bare tetragonal W2N(001), of the β-Mo2N type, surface N atom (bonded to 6 W; 2.3 Å below the surface's top heavy atom; one of 8 alike); RPBE ΔSCF on r2SCAN+rVV10 geometries (remark: its lab check passed, but had no case like this; the surface is metastable, as it has a lower form); nitrogen 1s electron binding energy below the Fermi level after calibration against a single experimental peak 398.82 eV; nitrogen 1s core-electron binding energy shift (ΔCEBE) from the same level in the substrate 0.23 eV